DFT results

| Compound | Space group | Case | Functional | Remark | Result |
|---|---|---|---|---|---|
| bare InP(110) | - | C atom (in CH3; bonded to 3 H, and to In of the surface) of the adsorbed product of the step InMe3 → InMe2* + Me*, coverage 0.68 per nm² | HSE06 ΔSCF on r2SCAN+rVV10 geometries | not checked against measurements; the product may have lower forms | C 1s core-level shift (CLS) referenced to C with 3 H and one In as bonded neighbors in the free TMIn molecule -1.57 eV |
| amorphous Ga-Zn-O with Ga:Zn = 1:2 | - | Zn atom (with a share of the trapped electrons; neighbours O at 1.88 and 2.01 Å; nearest metal Ga at 2.34 Å; 1.53 Å from the defect) at an O vacancy (charge 0; the missing O was bonded to 2 Ga and 1 Zn; nearest metals Zn at 1.5 Å, Ga at 1.9 Å, Ga at 2.4 Å, Ga at 2.9 Å and Zn at 3.2 Å) | HSE06 ΔSCF on r2SCAN geometries | not checked against measurements; a learned potential made the glass; includes a lasting rearrangement of the glass | Zn 2p chemical shift in binding energy, referenced to the average of all Zn sites in the defect-free film 0.16 eV |
| amorphous In-Ga-Zn oxide (In:Ga:Zn = 2:3:1) | - | O vacancy with one H 3.4 Å away (charge 0; as H on metal; the missing O was bonded to 2 In and 2 Ga; the metals nearest to the vacant site are In at 2.2 Å, In at 2.3 Å, Zn at 2.4 Å, In at 2.7 Å and Ga at 3.2 Å) | hybrid DFT (HSE06) | not checked against measurements; a learned potential made the glass | energy with respect to the mean of the two adjacent charge states (positive means this state is never stable) 1.38 eV |
| bare W(110) surface | - | band of the Hf-Cl stretch of Cl bonded to Hf (one mode per cell) at the reacting site after the step HfCl4 → HfCl3* + Cl*, lateral cell size 1.1 nm² | rev-vdW-DF2 | not checked against measurements; the product may have lower forms | surface-normal component of the infrared intensity per cell 18 km/mol |
| zinc-blende-type AlN alloyed with Mg and W at cation fractions of 6.25% and 2.08%, respectively | - | fully relaxed, single Al$_{44}$Mg$_3$WN$_{48}$ SQS | r2SCAN+rVV10 | - | cell volume normalised by the number of cation sites 21.21 Å3 |
| hexagonal lanthanum oxide | - | Sn substitutional on La, overall spin moment 0 μB when the defect charge is +1, 1 μB when it is 0, metastable arrangement when it is +1 | DD-r2SCAN | one charge is never the lowest (negative U) | (1+/0) CTL above the VBM 3.29 eV; (1+/0) CTL below the CBM 2.74 eV |
| monoclinic ZrO2 | P21/c | N on O's site next to Y on Zr's site, charge +3, spin 1/2, on the O site with 3 Zr at a mean 2.09 Å, about C1 symmetry, nucleus: Zr with 6 O at 2.07 to 2.20 Å and 1 N at 2.42 Å, 2.42 Å from the atom with the most spin | PBEsol on HSE06 geometries | - | quadrupolar coupling constant of ⁹¹Zr -46.4 MHz; local spin population from Voronoi analysis -0.001 electrons |
| ordered Sc$_{0.125}$Al$_{0.875}$N | Cm | interstitial Si, ordered phase of the alloy | hybrid DFT (HSE06) | a lower state may be missing; the guest may have taken a host atom's site; this method missed its lab check | highest thermodynamically stable charge state 4 e |
| Mn-doped 2H-WS$_2$ (P63/mmc) with 4.17% of W sites substituted (7.7×10²⁰ cm⁻³) | - | bulk, supercell with neutral dopants, fixed undoped r2SCAN+rVV10 lattice, Wyckoff site symmetry mm2, spin-orbit coupling omitted | TASK on r2SCAN+rVV10 geometries | not checked against measurements; another form is close in energy, and other methods may prefer it | total moment μ$_{tot}$ per dopant 1 Bohr magnetons; Mn local moment 2.51 Bohr magnetons; mag. moment on the atoms bonded to Mn -0.49 Bohr magnetons |
| tetragonal germanium dioxide | - | W substitutional on Ge, charge +1, spin 1/2, about D2h symmetry, nucleus: O with 3 Ge at 1.87 to 1.91 Å, 4.42 Å from the atom with the most spin, mean of 8 alike | PBEsol on HSE06 geometries | - | isotropic ¹⁷O hyperfine constant A$_{iso}$ -0.78 MHz; electron–nuclear dipolar coupling constant T for ¹⁷O (A∥ = A$_{iso}$ + 2T) -0.52 MHz; quadrupolar coupling constant χ of oxygen-17 7.81 MHz; local spin population from Voronoi analysis 0.002 electrons |
| tetragonal strontium titanate | I4/mcm | Pt substitutional on Ti, net spin moment: 0 μB for charge 0, 1 μB for charge -1 | hybrid DFT (HSE06) | depends on the cell's size; may include a distortion of the host itself; such energies were too low in their lab check | vertical optical transition energy for electron ionization at q = -1 1.51 eV; photon energy of vertical emission on hole capture at charge -1, if radiative 1.84 eV |
| a-In–Ga–Zn–O with cation ratio In:Ga:Zn = 1:2:1 | - | O atom (neighbours Ga at 1.85 Å (which has 5 O), Zn at 1.93 Å (5 O), In at 2.06 Å (6 O)), quenched, defect-free, sample ID 8, 1 eV broadening applied, energy calibrant: measured ZnO peak | r2SCAN with half a core hole | such values missed their lab check; a learned potential made the glass | O K-edge onset energy (σ = 0.25 Mb) 532.31 eV; O K-edge XAS centroid (528–548 eV) 538.78 eV; position of the 1st of 2 absorption peaks at the O K edge 536.5 eV; O K-edge photoabsorption peak location (no. 2 of 2) 545.4 eV |
| the first transition state in the aqueous oxidation of the Si-Si bond of SiF3-SiH2F (a cluster model of silicon) by H2O2 | - | 3 further explicit waters, etchant at 1 mol/L, multistep oxidation; at this point: Si-O forms | ωB97M-V/SMD//B3LYP-D4 | - | Wiberg bond index of the Si–Si bond to the leaving group 0.89; central Si atomic charge (IAO) 1.64 e; charge of the departing Si atom in the intrinsic atomic orbital basis 0.88 e |
| Si$_2$H$_6$* → SiH$_3$SiH$_2$* + H* reaction on CO-precovered (6.2 CO/nm²) RuSi(110) of CsCl type with Ru/Si termination | - | simulation cell of 0.97 nm² in the surface plane | optB88-vdW//rev-vdW-DF2 | not checked against measurements; an adsorbate has partly split; an adsorbed state may be short-lived; it may split as it lands | Δ$_r$E for separately adsorbed species -0.84 eV |
| the reaction Ni(acac)2* + H* → Ni(acac)* + Hacac* on Al/Ni-terminated NiAl(110) precovered with 11.0 H per nm² | - | 1.64 nm² cell, Hacac: acetylacetone (enol), acac: acetylacetonate | rev-vdW-DF2 | this method missed its lab check on clean surfaces' barriers; a lower path, on which other bonds change too, may exist; only an estimate, as no saddle converged; the clean surface's cell may differ in width; the clean surface's value is doubtful; it binds differently on the clean surface | difference in gas-referenced transition-state energy between the covered and clean surfaces (covered − clean) 0.61 eV |
| bare Ge(100), with buckled dimers (p(2×2)) | - | N atom (in C6H18N3Sn; bonded to 2 C and Sn) of reacted Sn(NMe2)4 (split into C6H18N3Sn (on Ge) and C2H6N (on Ge)), coverage 0.78 per nm² | r2SCAN+rVV10 | other products may be lower | length of the shortest nitrogen–carbon bond 1.44 Å; longest N-C bond distance 1.45 Å; N–Sn bond length 2.07 Å; z coordinate relative to the highest non-hydrogen atom of the slab without adsorbate 4.0 Å |